| formula | case | theory | remark | result |
|---|---|---|---|---|
| isolated neutral Li–Cu diatomic system | lowest state found, φ defined by V(r) = (Z_1Z_2e²/4πε_0r)φ(r) | scalar-relativistic r²SCAN | not checked against measurements | screening function Φ(R = 0.3 Å) 0.174; screening function Φ(R = 0.35 Å) 0.138; screening function Φ(R = 0.4 Å) 0.111; screening function Φ(R = 0.45 Å) 0.0914; screening function Φ(R = 0.5 Å) 0.0759; screening function Φ(R = 0.6 Å) 0.0525 |
| Al(CH3)3Br* → Al(CH3)3* + Br* on the Al-terminated Al3Ta(110) surface | - | harmonic transition-state theory on RPBE//rev-vdW-DF2 | only an estimate, as no saddle converged | log10 of the forward rate coefficient in s⁻¹ at 200 °C 11.8; log10 of the forward rate coefficient in s⁻¹ at 300 °C 12.2; log10 of the forward rate coefficient in s⁻¹ at 400 °C 12.5; base-10 logarithm of the per-site reverse rate constant in s⁻¹ at 300 °C and unit coverages 11.4 |